Simulation summary

| compound | space group | case | method | result |
|---|---|---|---|---|
| cobalt nickel silicide Co$_3$NiSi$_8$ | Cmmm | neutral cobalt-on-silicon antisite (next to 2 Co and 2 Ni), supercell size: 24 atoms | GGA-PBEsol | mean outward relaxation of the nearest neighbours around the defect 0.015 Å; largest displacement of a host atom 0.043 Å |
| intermetallic AgInSn | P3m1 | (11$\bar{2}$0) slab, film thickness 5.0 Å | GGA-PBEsol | average nearest-neighbour interatomic distance 2.831 Å; z$_{max}$ − z$_{min}$ of the slab's atomic positions 3.723 Å; shortest interatomic distance 2.819 Å |
| Ti$_3$Hf$_3$N$_4$O$_6$ | Amm2 | - | DFT-LDA | Voigt–Reuss–Hill shear modulus 80.18 GPa; Hill-averaged Young's modulus 212.4 GPa; Hill-averaged Poisson ratio 0.325 |
| CSi3 | Pm | In substituting for Si (site 9 of 9), 1 in 18 | GGA-PBEsol | density of states N(E) averaged over approximately E$_F$ ± 0.4 eV 0.118 states/eV per atom |